formula  symmetry  case  method  remark  result
Ge-substituted wurtzite ZnO (cation-site fraction 2.08%) with compensating cation vacancies (cation-site fraction 2.08%)  -  cell relaxed to zero stress, single Zn<sub>46</sub>GeO<sub>48</sub> SQS, lowest-energy polarization inversion path found with no imposed uniformity, 48 f.u.  LDA  not checked against measurements  energy barrier to polarisation reversal, ΔE<sub>b</sub> 59.0 meV per formula unit
4H-silicon carbide  -  pair made of a vanadium-on-Si substitution and an Al-on-Si substitution, 4H polytype, charge -1, spin 1/2, on the hexagonal site of Si and the quasi-cubic site of Si, about Cs symmetry, nucleus: C with 2 Si at 1.84 Å, 1 V at 1.92 Å and 1 Al at 2.00 Å, 1.92 Å from the atom with the most spin  HSE06  -  ¹³C Fermi contact term a -22.8 MHz; ¹³C anisotropic hyperfine parameter b (A∥ = a + 2b) -2.13 MHz; Voronoi atomic spin population ρ -0.026 electrons; integrated s spin density inside the atomic PAW sphere -0.004 electrons; local p-channel spin population (PAW-sphere projection) -0.025 electrons
HfZrO4  Pc  Si on Hf's site, net spin 1 μB at charge -1 and 0 μB at charge -2  DD-r2SCAN  a lower electronic state was found; the host also self-traps holes; such values missed their lab check  0 K emission peak width (FWHM) for capture of a VBM hole by the -2 charge state 0.62 eV
non-polar orthorhombic HfO<sub>2</sub> (space group Pbcn) co-doped with 6.25 cat.% Al and 6.25 cat.% Ta  -  in-plane lattice fixed to the polar phase's (001) plane at -2% biaxial strain, most stable orientation of this phase, one Hf<sub>28</sub>Al<sub>2</sub>Ta<sub>2</sub>O<sub>64</sub> special quasirandom structure  r²SCAN  not checked against measurements  calculated energy band gap (counting any defect levels) 4.59 eV
O<sub>2</sub>* → 2 O* on O-precovered Ir(211) (9.1 O/nm²)  -  lateral cell area: 1.09 nm²  harmonic transition-state theory on optB88-vdW//rev-vdW-DF2  the same calculation in rev-vdW-DF2 missed its lab check on clean surfaces' barriers; the layer has a lower arrangement that the search missed; the layer rearranges into a higher form than its reference, and a lower one may exist; the search may have missed a lower arrangement of the layer; any barrier to entering the layer is left out  log10 of the probability of reaction per impinging gas molecule at 300 °C, provided the layer does not block it 0.0
product complex of the gas-phase ligand exchange Pt(acac)2 + AlI3 → Pt(acac)I + Al(acac)I2  -  singlet; acac: acetylacetonate  ωB97X-D3(BJ)  -  ΔS with respect to the free reactants at 298 K and 1 bar -170.6 J/(mol K); length of the extra platinum-iodine bond connecting the two reaction partners 2.56 Å; bond order (Mayer) of the additional Pt···I bonding interaction between the reactants 0.62; Hirshfeld charge of the first reactant fragment 0.05 e
the reaction Pt(MeCp)(CH3)3* + O* → Pt(CH3)3* + cyclo[C(CH3)(O)CHCHCHCH]* on Pt(111)  -  -  r2SCAN+rVV10//rev-vdW-DF2  the same calculation in rev-vdW-DF2 missed its lab check; only an estimate, as no saddle converged  barrier height from the separately adsorbed reactants 0.78 eV
Mg<sub>3</sub>CdTe<sub>4</sub>  P-43m  Zn interstitial (Zn<sub>i</sub>), ordered alloy  DD-RSH-CAM  a lower state may be missing; a further charge may be stable; this method missed its lab check  highest stable defect charge state 2 e; minimum stable charge state 0.00 e
InMe3 adsorbed on bare amorphous Al2O3  -  coverage 0.90 per nm², reacted: split into InC2H6 (on O) and CH3 (on Al), 1 In-C bond opened  HSE06-D3//r2SCAN+rVV10  not checked against measurements; one small patch, and a learned potential made the glass; other products may be lower  adsorption energy with surface reaction, referenced to the gas-phase molecule (exothermic negative) -2.35 eV
bare Si(111)-(2×2) surface with adatoms  -  neutral N atom on Si's site, lateral cell area of 1.54 nm²  RPBE//r2SCAN+rVV10  r2SCAN+rVV10 missed its lab check; includes a rearrangement of the surface  E<sub>seg</sub> (layer 6 → adatom site), negative if favorable -0.35 eV; segregation energy L6 → L1 (under adatom), negative = favourable -1.10 eV; ΔE<sub>seg</sub>(6→1, 3-fold site), negative = favourable -2.17 eV; segregation energy, 6th atomic layer → 2nd atomic layer (negative = favourable) -1.13 eV; segregation energy from the sixth atomic layer to the third atomic layer, negative if favourable -1.06 eV
amorphous multicomponent oxide with In, Ga and Zn cations in a mole ratio of 4:1:1  -  Ga atom (bonded to 4 O; 2.72 Å from the defect) at interstitial H (charge +1; as a hydroxyl; nearest metals Ga at 2.7 Å, Ga at 2.7 Å, In at 2.8 Å, In at 2.8 Å and In at 3.0 Å)  LAK on r2SCAN geometries  such values missed their lab check; a learned potential made the glass  C_Q(⁷¹Ga) 16.3 MHz
otherwise H-covered GaN(0001)-(2×2) N-adatom surface  -  reaction OH* + H* → H2O(g) (recombinative desorption) at an adatom and the nearest rest atom (N-H and Ga-OH), lateral cell area of 1.05 nm²  r2SCAN+rVV10  the saddle may be that of another motion  Bader charge of the reacting Ga atom at the transition state 1.70 e; Bader charge of the reacting N atom at the transition state -1.49 e; Bader charge of the reacting H atom at the transition state 0.61 e; Bader charge of the reacting O atom at the transition state -1.19 e
the reaction N2H4* + F* → NH2NH* + HF* on Rh(111) precovered with 9.9 F per nm²  -  1.01 nm² cell  harmonic transition-state theory on RPBE//rev-vdW-DF2  -  common logarithm of the rate constant of the forward reaction in s⁻¹ per site, at 200 °C and unit coverages 7.9; common logarithm of the rate constant of the forward reaction in s⁻¹ per site, at 300 °C and unit coverages 8.8; common logarithm of the rate constant of the forward reaction in s⁻¹ per site, at 400 °C and unit coverages 9.4
amorphous multicomponent oxide with In, Ga and Zn cations in a mole ratio of 1:1:2  -  Zn atom (bonded to 4 O; 3.53 Å from the defect) at an O vacancy (charge +2; the missing O was bonded to 2 In and 1 Ga; nearest metals In at 2.3 Å, In at 2.3 Å, Ga at 3.2 Å, Ga at 3.3 Å and Ga at 3.3 Å)  r²SCAN  not checked against measurements; a learned potential made the glass; includes a lasting rearrangement of the glass; without the cell's charged background, about 0.2 eV higher per unit of positive charge; with the core hole its sign may differ  ΔE<sub>B</sub>(Zn 1s, initial state) with respect to the pristine-film Zn average 0.74 eV; Zn 1s binding energy shift without final-state effects, relative to the same atom in the absence of the defect 0.05 eV
unsupported (100) film of bct (P42/mnm) AlN, 6 cation layers thick  -  planes indexed in a 5.3 × 5.3 × 3.1 Å lattice, (2×1) surface mesh, loading of 2 H<sub>2</sub>O/33 Å² on each face  PBEsol on r2SCAN+rVV10 geometries  the same calculation in r2SCAN+rVV10 missed its lab check  specific surface energy (mean of both faces, relative to the crystal and free H2O at 0 K) -0.86 J m⁻²; integral adsorption energy per H<sub>2</sub>O, starting from the uncovered film (negative for exothermic uptake) -2.606 eV
amorphous multicomponent oxide with In, Ga and Zn cations in a mole ratio of 1:2:1  -  O atom (bonded to 3 Ga at 1.82 to 1.98 Å), sample 8, generated by quenching, no defect introduced  LAK on r2SCAN geometries  such values missed their lab check; a learned potential made the glass  ¹⁷O quadrupolar coupling constant C_Q -2.58 MHz
the reaction NH3* → NH2* + H* on Ru(0001) precovered with 11.8 F per nm²  -  1.02 nm² cell  RPBE//rev-vdW-DF2  not checked against measurements  reaction energy with each species adsorbed separately 1.87 eV
hydroxylated anatase TiO<sub>2</sub>(001) surface (4.7 terminal OH/nm²)  -  surface O atom (bonded to Ti, and to Ti of the adsorbate; accepting an H bond from O; 0.1 Å above the adsorbate-free surface's top heavy atom) beside the adsorbed product of the step O-H* + Ti(NEt2)4 → O-Ti(NEt2)3* + HNEt2, adsorption density 0.78 nm⁻²  r2SCAN+rVV10  the real surface's full reconstruction is left out; the product may have lower forms  interatomic distance between bonded O and Ti atoms 1.78 Å; O–Ti bond length to the adsorbate 1.97 Å; accepted H-bond length (H···acceptor, O donor) 1.58 Å
the gas-phase protolysis Ta(CH3)Cl4 + HCl → TaCl5 + CH4  -  -  PW6B95-D3(BJ)//ωB97X-D3(BJ)  the same calculation in ωB97M-V missed its lab check on transition metals' reaction enthalpies  molar reaction enthalpy Δ<sub>r</sub>H at T = 298 K -136.6 kJ/mol
reaction [Ti(C<sub>5</sub>H<sub>7</sub>O<sub>2</sub>)(OH)<sub>3</sub>(H<sub>2</sub>O)] + C<sub>5</sub>H<sub>8</sub>O<sub>2</sub> ⇌ [TiO(C<sub>5</sub>H<sub>7</sub>O<sub>2</sub>)<sub>2</sub>(H<sub>2</sub>O)] + 2 H<sub>2</sub>O in aqueous solution  -  ligand, in any protonation state: acetylacetonate  ωB97M-V/SMD//B3LYP-D4 with no outer waters  not checked against measurements, and ωB97M-V/SMD's mean absolute error on binding constants is 9.3 log units  base-10 logarithm of the equilibrium constant at 25 °C 3.0; Δ<sub>r</sub>G° at 25 °C -17.0 kJ/mol
GaAlSb<sub>2</sub>  P-4m2  Pd-on-Ga substitution (Pd<sub>Ga</sub>), ordered alloy  r2SCAN+rVV10  the spin is unsure  number of unpaired electrons (q = -2) 1; m<sub>loc</sub>(Pd), q = -2, PAW-sphere projection 0.25 μB
reaction Ru(chd)(CO)3* → Ru(cyclo[CH2CHCHCHCHCH])(CO)3* + H* on Ru/Si-terminated CsCl-type RuSi(110)  -  chd: 1,3-cyclohexadiene  harmonic transition-state theory on optB88-vdW//rev-vdW-DF2  the same calculation in rev-vdW-DF2 missed its lab check on barriers; the barrier may be too low, as DFT didn't follow the whole path; the barrier may be far too high, as the path may not begin at the reactant's lowest pose  log10 of the forward rate constant in s⁻¹ at 200 °C -5.5; log10 of the forward rate constant in s⁻¹ at 300 °C -1.9; log10 of the forward rate constant in s⁻¹ at 400 °C 0.6; common logarithm of the reaction probability per molecule striking the surface from the gas at 300 °C -5.3
the aqueous oxidation of the Si-Si bond of Si(SiH3)F2-SiH3 (a cluster model of silicon) by H2O2  -  1 further explicit water, etchant at 1 mol/L, an alternative to the lowest path found, one-step oxidation  DLPNO-CCSD(T)/CBS//B3LYP-D4 plus ωB97M-V/SMD solvation  this method missed its lab check  Gibbs free energy barrier at 25 °C (largest rise from the reactants or any preceding minimum) 105.3 kJ/mol
pristine Co(0001)  -  ordered monolayer of the carboxylic acid C12H25NO2 (R-COOH → RCOO* + ½ H2, R = 11-aminoundecyl), 1-molecule cell, 3.81 molecules/nm²  rev-vdW-DF2  not checked against measurements  reaction energy per molecule relative to the uncoated surface and gas-phase molecules (negative = favorable) -1.99 eV; grafting energy per unit area from the vapour onto the ungrafted surface (negative = favourable) -7.6 eV/nm²; substrate work function before coating 5.22 eV